Within MS2, Sn₅Se₃Te₂ in R3̄m, #166 (in the unit cell of Ge₅Se₃Te₂) is found to have a calculated band gap of 0.00 eV.

MgPbZn₂Se₄ in I4̄2m, #121 was studied in DFT-HSE06, where its calculated band gap equals 1.68 eV.

In the lab, unstrained RbF (NaCl structure, Fm-3m) shows a band gap of 10.3 eV. Within HSE06@PBE, rock-salt RbF in Fm-3m (+2% uniaxial strain along [001], other dimensions held) is found to have a calculated band gap of 7.70 eV.

AuCuO₂ in R3̄m, #166 was studied in DFT (LDA), where its calculated band gap equals 0.00 eV.

WCoNiCu in Pmmm, #47 was studied in DFT-HSE06, where its calculated band gap equals 0.00 eV.

Within WC, BSiSbN₄ in R3, #146 is found to have a calculated band gap of 2.74 eV.

PbIr₂S₆ in P3̄1m, #162 was studied in DFT (LDA), where its calculated band gap equals 0.00 eV.

HfZrSe₂Te₂ in P3̄m1, #164 was studied in HSEsol, where its calculated band gap equals 0.00 eV.

Within DFT-r2SCAN, Ir₂Ni in Cmmm, #65 is found to have a calculated band gap of 0.00 eV.

Within DFT-HSE06, NbRuMo6 in P4/mmm is found to have a calculated band gap of 0.00 eV.

Within DFT-HSE06, NaLa₂TaO₆ in P2₁/c, #14 (-1% (001) biaxial strain) is found to have a calculated band gap of 5.76 eV.

WMoAs₂Br₂ in P3m1, #156 (-2% (0001) biaxial strain) was studied in evGW0@PBEsol, where its calculated band gap equals 0.91 eV.